| Compound | Space group | System | measured | Method | Result |
|---|---|---|---|---|---|
| SnGeO | Ama2 | - | - | r2SCAN+rVV10 | volumetric mass density 6.06 g/cc; E_hull (compound itself excluded from the hull) 86 meV/atom; cohesive energy 4.35 eV/atom; DOS at EF 0.03 per eV per atom |
| AlF3 | Pm-3m | - | AlF3 (R-3c): density 3.07 g/cm³ (288 to 298 K), cohesive energy 510 kcal/mol (298 K) | DFT (r2SCAN) | volumetric mass density 3.00 g/cc; E_hull (compound itself excluded from the hull) 10 meV/atom; cohesive energy 5.42 eV/atom |
| Zn₃Cu₂S₄ | Cm | - | - | r2SCAN+rVV10 | volumetric mass density 4.49 g/cc; E_hull (compound itself excluded from the hull) 57 meV/atom; cohesive energy 3.51 eV/atom |
| AlIn₂N₂ | Pm | - | - | DFT (r2SCAN) | volumetric mass density 6.07 g/cc; E_hull (compound itself excluded from the hull) 54 meV/atom; cohesive energy 4.23 eV/atom; DOS at EF 0.09 per eV per atom |
| rock-salt lanthanum monotelluride | Fm-3m | - | density 6.68 g/cm³ (cubic, theoretical density) | SCAN | volumetric mass density 6.50 g/cc; DOS at EF 0.70 per eV per atom |
| Cu₂Hf | Imma | without spin polarization | - | DFT (r2SCAN) | volumetric mass density 11.43 g/cc; cohesive energy 4.86 eV/atom; DOS at EF 0.465 per eV per atom |
| Al₃BiO₆ | C2/m | - | - | r2SCAN+rVV10 | volumetric mass density 5.50 g/cc; E_hull (compound itself excluded from the hull) 35 meV/atom; cohesive energy 5.93 eV/atom |
| berlinite (aluminium orthophosphate) | - | - | density 2.566 g/cm³ (trigonal, 293 K) | r2SCAN+rVV10 | volumetric mass density 2.69 g/cc; E_hull (compound itself excluded from the hull) -66 meV/atom; cohesive energy 6.00 eV/atom |
| Ga₂FeGe | P4₂nm | - | - | DFT (r2SCAN) | volumetric mass density 7.17 g/cc; E_hull (compound itself excluded from the hull) 106 meV/atom; cohesive energy 3.53 eV/atom |
| Ca2SiO4 | P-3m1 | - | density 2.96 g/cm³ (α, 1773 K, X-ray powder diffraction) | DFT (r2SCAN) | volumetric mass density 3.16 g/cc; E_hull (compound itself excluded from the hull) 130 meV/atom; cohesive energy 6.08 eV/atom |
| RuMg₃O₅ | C2/c | - | - | DFT (r2SCAN) | volumetric mass density 4.61 g/cc; E_hull (compound itself excluded from the hull) 101 meV/atom; cohesive energy 5.13 eV/atom; DOS at EF 0.26 per eV per atom |
| β-trigermanium tetranitride | - | - | Ge3N4 (phase not stated): density 5.25 g/cm³ (300 K) | DFT (r2SCAN) | volumetric mass density 5.27 g/cc; E_hull (compound itself excluded from the hull) -155 meV/atom; cohesive energy 4.56 eV/atom |
| WRuO₄N | C2 | - | - | r2SCAN+rVV10 | volumetric mass density 7.86 g/cc; E_hull (compound itself excluded from the hull) 7 meV/atom; cohesive energy 6.07 eV/atom |
| W₄VSi₃ | I4/mcm | - | - | DFT (r2SCAN) | volumetric mass density 13.00 g/cc; E_hull (compound itself excluded from the hull) -14 meV/atom; cohesive energy 6.62 eV/atom; DOS at EF 0.45 per eV per atom |
| Cs2TiO3 | Cmcm | - | - | r2SCAN+U | volumetric mass density 4.27 g/cc |
| MoTa₂N₅ | C2 | - | - | DFT (r2SCAN) | volumetric mass density 9.15 g/cc; E_hull (compound itself excluded from the hull) 139 meV/atom; cohesive energy 6.56 eV/atom |